DFT results

formula & symmetry & system & theory & magnetic moment [Bohr magnetons per atom] & measured \\
\hline
MnCd$_2$S$_3$ & Imm2 & +2.25% [010] uniaxial strain & LDA+U & 0.83 & - \\
NiPt$_8$Fe$_7$ & Cmmm & - & LDA (VWN) & 1.43 & - \\
manganese(II) bromide (MnBr$_2$) & C2/m & under biaxial strain of -0.8% in the (001) plane & DFT-LDA & 0.00 & - \\
Co$_4$Mn$_5$Be$_3$O$_{16}$ & C2 & - & r2SCAN meta-GGA & 0.18 & - \\
ilmenite-type NiMnO$_3$ & - & under biaxial strain of -2.4% in the (11$\bar{2}$0) plane & DFT (PBEsol) & 0.20 & unstrained NiMnO3 (ilmenite, R-3): saturation moment per atom 0.14 μB (approximate, per formula unit) \\
MoVSTe$_3$ & P3m1 & - & rVV10 & 0.15 & - \\
VCa$_3$O$_4$ & Pm$\bar{3}$m & - & HSE06 hybrid DFT & 0.00 & - \\
MoReS4 & P-6m2 & - & LAK & 0.17 & - \\